Calculated properties

Ba5Ga (space group P4/mmm)
functional: DFT-r2SCAN
heat of formation: -0.12 eV atom⁻¹